{"formula": "elementary step SiF2I* → SiFI* + F* over the silicon-terminated (021) facet of C49-phase TiSi2 (axis convention a < c < b)", "xc": "r²SCAN+rVV10//rev-vdW-DF2", "remark": "not checked against measurements; a pose with a barely broken bond is lower", "reaction energy (each species adsorbed separately) [eV]": -0.12}
{"formula": "reaction Ni(dmap)2* + H* → Ni(dmap)* + Hdmap* on Ni/Si-terminated NiSi(111)", "case": "Hdmap: 1-dimethylamino-2-propanol, dmap: 1-dimethylamino-2-propoxide", "xc": "rev-vdW-DF2", "remark": "this method puts whole depositions too far uphill", "reaction energy (each species adsorbed separately) [eV]": -1.91}
{"formula": "CH3C(O)CC(CH3)O ligand transfer from adsorbed Ir(CH3C(O)CC(CH3)O)(acac) to the Ir(211) surface leaving adsorbed Ir(acac)", "case": "acac: acetylacetonate", "xc": "RPBE//rev-vdW-DF2", "remark": "this method puts whole depositions too far uphill", "reaction energy (each species adsorbed separately) [eV]": -0.58}
{"formula": "H loss from CH4* to give CH3* and H* on the N-terminated (10-11) facet of epsilon-TaN", "xc": "rev-vdW-DF2", "remark": "not checked against measurements", "reaction energy (each species adsorbed separately) [eV]": -0.82}
{"formula": "decomposition of surface-bound AlHCl to surface-bound AlH and chlorine adatom on Cu(111)", "xc": "rev-vdW-DF2", "remark": "this method puts whole depositions too far uphill", "reaction energy (each species adsorbed separately) [eV]": 0.39}
{"formula": "c-[C(CH(CH2)(CH3))CHCC(CH3)(O)CHCH]* + O* → c-[C(CH(CH2)2)CHCC(CH3)(O)CHCH]* + OH* on Ru(10-15)", "xc": "RPBE//rev-vdW-DF2", "remark": "not checked against measurements", "reaction energy (each species adsorbed separately) [eV]": 0.72}
{"formula": "dissociation of adsorbed SiH4 into adsorbed SiH3 and H on Br-precovered Mo(110) (3.6 Br atoms per nm²)", "case": "1.12 nm² cell", "xc": "rev-vdW-DF2", "remark": "not checked against measurements; an adsorbed state may be short-lived; it may split as it lands", "reaction energy (each species adsorbed separately) [eV]": -0.52}
{"formula": "amorphous Al2O3 surface with an OH density of 7.2 nm⁻²", "case": "reaction O-H* + GaCl3 → O-GaCl2* + HCl at a full inhibitor layer of (dimethylamino)trimethylsilane (bound by SiMe3(NMe2) + H* → SiC3H9* + C2H7N; 2.7 per nm²), less one molecule per cell,, 1.11 nm² cell", "xc": "r²SCAN+rVV10", "remark": "not checked against measurements; one patch of a glass that a learned potential made; the slab has a lower form", "reaction energy (from the separated reactants to the separated products) [eV]": -1.25}
{"formula": "carbon-depositing step CCCCC* → CCCC* + C* on the (211) face of rhodium", "xc": "RPBE//rev-vdW-DF2", "remark": "not checked against measurements", "reaction energy (each species adsorbed separately) [eV]": -0.94}
{"formula": "amorphous InGaZnO4 surface with an OH density of 6.9 nm⁻²", "case": "reaction [C4H9S]* + Ru(tmm)(CO)3 → [C4H9S]Ru(tmm)(CO)2* + CO (Ru(tmm)(CO)3 = tricarbonyl(trimethylenemethane)ruthenium) at a full inhibitor layer of butanethiol (bound by BuSH + OH* → C4H9S* + H2O; 5.2 per nm²), less one molecule per cell,, 1.16 nm² cell", "xc": "r²SCAN+rVV10", "remark": "not checked against measurements; one patch of a glass that a learned potential made; the slab has a lower form", "reaction energy (from the separated reactants to the adsorbed products) [eV]": 1.32}
{"formula": "otherwise clean GaAs(001)-c(4×4)β", "case": "reaction C2H5* → H* + C2H4(g) (β-hydride elimination; the group's β H atom goes to a surface As atom that is bonded to its site) at the two atoms of one dimer (As-C2H5 and bare As), the dimer is the middle one of its block, 1.28 nm² cell", "xc": "HSE06-D3(BJ)//r²SCAN+rVV10", "remark": "not checked against measurements; other bonds change too", "reaction energy (to the separated products) [eV]": 1.82, "reaction energy (to the adsorbed products, before desorption) [eV]": 1.61, "desorption energy of the gaseous product [eV]": 0.21}
{"formula": "the reaction COH* → CO* + H* on N/Ti-terminated TiN(100)", "xc": "optB88-vdW//rev-vdW-DF2", "remark": "not checked against measurements", "reaction energy (each species adsorbed separately) [eV]": -0.95}
{"formula": "acetylacetonate ligand transfer to the Al/Sc-terminated Al3Sc(111) surface (Al(C2H5)(acac)* → Al(C2H5)* + acac*)", "case": "acac: acetylacetonate", "xc": "r²SCAN+rVV10//rev-vdW-DF2", "remark": "this method puts whole depositions too far uphill", "reaction energy (each species adsorbed separately) [eV]": 0.07}
{"formula": "surface reaction CH2C(ads) → CHC(ads) + H(ads) on the Mo/N-terminated (001) plane of β-Mo2N", "xc": "RPBE//rev-vdW-DF2", "remark": "not checked against measurements", "reaction energy (each species adsorbed separately) [eV]": 0.58}
{"formula": "unpassivated W(110) surface", "case": "reaction MoCl4* → MoCl3* + Cl* (further dissociation; following MoCl5 → MoCl4* + Cl*; the grafted Mo is bonded to four W of the surface), 1.13 nm² cell", "xc": "RPBE//r²SCAN+rVV10", "remark": "not checked against measurements; a structure isn't fully relaxed", "reaction energy [eV]": 0.01}
{"formula": "NH2/OH/NH-terminated amorphous Si2N2O (1.7, 3.4 and 3.4 groups/nm², respectively)", "case": "reaction O-H* + Si3H8 → O-SiH(SiH3)2* + H2, 1.18 nm² cell", "xc": "HSE06-D3(BJ)//r²SCAN+rVV10", "remark": "not checked against measurements; its edge-sharing tetrahedra may be unusually reactive; one patch of a glass that a learned potential made; the slab has a lower form", "reaction energy (from the separated reactants to the adsorbed products) [eV]": -1.11, "reaction energy (from the separated reactants to the separated products) [eV]": -1.13}
{"formula": "Al(N(CH3)2)Cl2* → AlCl2* + N(CH3)2* on the Al-terminated RuAl(100) surface", "xc": "RPBE//rev-vdW-DF2", "remark": "this method puts whole depositions too far uphill", "reaction energy (each species adsorbed separately) [eV]": 0.94}
{"formula": "AlCl3(ads) → AlCl2(ads) + Cl(ads) on IrAl(110) with mixed Al/Ir termination", "xc": "rev-vdW-DF2", "remark": "this method puts whole depositions too far uphill", "reaction energy (each species adsorbed separately) [eV]": -0.02}
{"formula": "the reaction SiH3N(CH3)2* → N(CH3)2* + SiH3* on Si-terminated Mo3Si(110)", "xc": "RPBE//rev-vdW-DF2", "remark": "not checked against measurements", "reaction energy (each species adsorbed separately) [eV]": 0.46}
{"formula": "Si0.5Ge0.5(100)-(2×1), with one H on each dimer atom", "case": "reaction Ge-H* + aniline → Ge-NHPh* + H2, 1.22 nm² cell", "xc": "r²SCAN+rVV10", "remark": "not checked against measurements; one random arrangement of the alloy", "reaction energy (from the separated reactants to the separated products) [eV]": -0.04}
{"formula": "SiO2 with an amorphous structure", "case": "reaction Si-O + H2O → Si-OH + H-O of one molecule with one Si-O bond, at one 1.63 Å bond picked as typical, with the attacked Si bonded to 4 O, and the leaving O to 2 Si at an angle of 126° to the bond", "xc": "rev-vdW-DF2 on r²SCAN+rVV10 geometries", "remark": "the same calculation in r2SCAN+rVV10 missed its lab check on reaction energies; a learned potential made the glass", "reaction energy (from the free gas and the empty glass, negative if favourable) [eV]": 0.51}
{"formula": "*CHC → *C2 + *H on NiSi2(111) (Si-terminated)", "xc": "rev-vdW-DF2", "remark": "not checked against measurements", "reaction energy (each species adsorbed separately) [eV]": 0.51}
{"formula": "amorphous TiO2 surface with an OH density of 4.1 nm⁻²", "case": "reaction [C4H10O3P]H* + HfCl4 → [C4H10O3P]HfCl3* + HCl at a full inhibitor layer of butylphosphonic acid (bound by BuPO3H2 + OH* → PC4H10O3* + H2O; 3.4 per nm²), 1.46 nm² cell", "xc": "optB88-vdW//r²SCAN+rVV10", "remark": "not checked against measurements; one patch of a glass that a learned potential made", "reaction energy (from the separated reactants to the separated products) [eV]": -0.79}
{"formula": "a-Si3N4 with an areal density of 4.3 per nm² for NH2 and 4.3 per nm² for NH", "case": "reaction [CH3O3S]* + Ru(tmm)(CO)3 → [CH3O3S]Ru(tmm)(CO)2* + CO (Ru(tmm)(CO)3 = tricarbonyl(trimethylenemethane)ruthenium) at a full inhibitor layer of methanesulfonic acid (bound by MeSO3H + NH2* → CH3SO3* + NH3; 3.4 per nm²), 1.16 nm² cell", "xc": "rev-vdW-DF2//r²SCAN+rVV10", "remark": "not checked against measurements; its edge-sharing tetrahedra may be unusually reactive; one patch of a glass that a learned potential made; the slab has a lower form", "reaction energy (from the separated reactants to the adsorbed products) [eV]": 1.06, "reaction energy (from the separated reactants to the separated products) [eV]": 1.19}
{"formula": "surface reaction SiH4(ads) + I(ads) → SiH3(ads) + HI(ads) on Si-terminated TiSi(210) (lattice parameters b < c < a)", "xc": "optB88-vdW//rev-vdW-DF2", "remark": "not checked against measurements", "reaction energy (each species adsorbed separately) [eV]": 1.13}
{"formula": "reaction Cu(cyclo[CCH2CH2CHCHCH2CH2CH])* → Cu* + cyclo[CCH2CH2CHCHCH2CH2CH]* on Al-terminated θ-CuAl2(001)", "xc": "optB88-vdW//rev-vdW-DF2", "remark": "this method puts whole depositions too far uphill; the surface itself rearranges", "reaction energy (each species adsorbed separately) [eV]": -0.10}
{"formula": "C2H5* → CH3* + CH2* on Si-terminated tetragonal WSi2(112)", "xc": "r²SCAN+rVV10//rev-vdW-DF2", "remark": "not checked against measurements; the surface itself rearranges", "reaction energy (each species adsorbed separately) [eV]": -0.19}
{"formula": "H-capped silicon (100)-(2×1) surface, one H on each atom of the dimers", "case": "reaction [C4H9O3P]H* + MoCl5 → [C4H9O3P]MoCl4* + HCl at a full inhibitor layer of butylphosphonic acid (bound by BuPO3H2 + H* → PC4H10O3* + H2; 5.1 per nm²), less one molecule per cell,, 1.18 nm² cell", "xc": "rev-vdW-DF2//r²SCAN+rVV10", "remark": "not checked against measurements", "reaction energy (from the separated reactants to the separated products) [eV]": 0.42}
{"formula": "amorphous HfSiO4", "case": "reaction Hf-O + HCl → Hf-Cl + H-O of one molecule with one Hf-O bond, mean over 3 typical bonds", "xc": "PBE0-D3(BJ) on r²SCAN+rVV10 geometries", "remark": "the same calculation in r2SCAN+rVV10 missed its lab check on reaction energies; a learned potential made the glass; the search is unsure in glasses with a metal; many such bonds gave no path; at some sites the attacked bond doesn't fully break", "reaction energy (from the free gas and the empty glass, negative if favourable) [eV]": 0.54}
{"formula": "La2Si2O7 with an amorphous structure", "case": "reaction Si-O + H2O → Si-OH + H-O of one molecule with one Si-O bond, at one 1.62 Å bond picked for a low product, with the attacked Si bonded to 4 O, and the leaving O to 1 Si and 2 La at angles of 100° and 145° to the bond", "xc": "rev-vdW-DF2 on r²SCAN+rVV10 geometries", "remark": "the same calculation in r2SCAN+rVV10 missed its lab check on reaction energies; a learned potential made the glass; other bonds change too; the search is unsure in glasses with a metal", "reaction energy (from the free gas and the empty glass, negative if favourable) [eV]": -1.16}
{"formula": "CH3C(CH)NH(ads) → CH3C(CH)N(ads) + H(ads) on NiAl(110) with mixed Al/Ni termination", "xc": "RPBE//rev-vdW-DF2", "remark": "not checked against measurements", "reaction energy (each species adsorbed separately) [eV]": 0.46}
{"formula": "SiCl2CH2CHCH2(ads) → SiClCH2CHCH2(ads) + Cl(ads) on CoSi(100) with mixed Co/Si termination", "xc": "optB88-vdW//rev-vdW-DF2", "remark": "not checked against measurements", "reaction energy (each species adsorbed separately) [eV]": 0.13}